Simulation summary

We ran DFT (LDA) on Pb2ZnReO6 (I4/m) and found that its D(E) averaged from about 0.2 eV below to about 0.2 eV above EF is 0.452 states/eV per atom and its largest on-site spin moment is 0.000 μB.

We ran DFT (LDA) on Sc4AsSe3 (I4/mmm, no. 139) and found that its D(E) averaged from about 0.2 eV below to about 0.2 eV above EF is 0.517 states/eV per atom.

When YPd5Te (P4/mmm) is calculated with HSEsol, the D(E) averaged from about 0.2 eV below to about 0.2 eV above EF is 0.244 states/eV per atom.

When Ni4Hg3Si (P4/mmm, no. 123) (under 9 GPa pressure) is calculated with DFT-r2SCAN, the D(E) averaged from about 0.2 eV below to about 0.2 eV above EF is 0.419 states/eV per atom.